According to DFT (PBEsol), the (10-10) face of hexagonal PtVSi (P63/mmc) (slab thickness = 7.3 Å) has a net magnetic moment of 0.00 μB per atom.
According to DFT (PBEsol), a (001)-cut slab of Fe (approximately 9 Å thick) has a net magnetic moment of 2.56 μB per atom.
According to AM05, the (110) face of tetragonal Fe2CoNi (P4/mmm) (slab thickness = 6.1 Å) (remark: doubtful: the cell's symmetry or starting geometry may have kept it from a lower structure) has a net magnetic moment of 2.00 μB per atom.
According to DFT (LDA), a nanosheet of 1T-VTe2 (3-layer-thick film) has a net magnetic moment of 0.00 μB per atom.
According to DFT (LDA), orthorhombic MnSeO3 (Pnma) (remark: not the ground state) has a net magnetic moment of 1.00 μB per atom.
At the DFT (r2SCAN) level, the (11-20) surface of NiAs-type CrTe (P63/mmc) (8.1 Å film) shows a net magnetic moment of 2.00 μB per atom.
At the DFT (r2SCAN) level, Na2CuF4 (P21/c) shows a net magnetic moment of 0.14 μB per atom.
According to DFT (PBEsol), the (10-10) face of rhombohedral RhCo (R-3m) (slab thickness = 4.6 Å) has a net magnetic moment of 1.35 μB per atom.
At the DFT (PBEsol) level, a (110) film of CoAl (about 8 Å thick, with Ru for the outermost Al) shows a net magnetic moment of 0.67 μB per atom.
According to DFT (r2SCAN), a (001) film of NiFe (about 9 Å thick ({110} on the underlying cubic axes), with Ru for the outermost Fe) has a net magnetic moment of 1.72 μB per atom.
At the BLYP level, the (001) surface of B20 MnSi (P213) (8.9 Å film) shows a net magnetic moment of 0.75 μB per atom.
At the DFT (PBE) level, the (100) face of tetragonal FeCoPd (I4mm) (slab thickness = 4.2 Å) shows a net magnetic moment of 1.76 μB per atom.
At the DFT (PBE) level, the (110) surface of MnNi2 (I4/mmm) (7.5 Å film) shows a net magnetic moment of 1.62 μB per atom.
According to PW91, a nanosheet of trigonal H2NiO2 (P-3m1) (2-layer-thick film) has a net magnetic moment of 0.40 μB per atom.
According to WC, the (111) face of Ni (slab thickness = 6.1 Å) (remark: doubtful) has a net magnetic moment of 0.65 μB per atom.
According to LDA+U, monoclinic Cs2CrFeCl6 (C2/m) has a net magnetic moment of 0.80 μB per atom.